First-principles data

optB88-vdW on rev-vdW-DF2 geometries run on Cu(111) (clean surface), ordered monolayer of the carboxylic acid C13H23F3O2 (R-COOH → RCOO* + ½ H2, R = 12,12,12-trifluorododecyl), coverage 4.55 molecules nm⁻², 1 per surface cell (remark: not checked against measurements; noisy by about 0.05 eV) finished: work function of the uncoated surface = 5.09 eV